* MgCl2(0001)/BaF2(111) heterointerface: r2SCAN+rVV10 with HSE06 band edges valence offset (film less substrate) -0.230 eV, conduction offset (film less substrate) -2.06 eV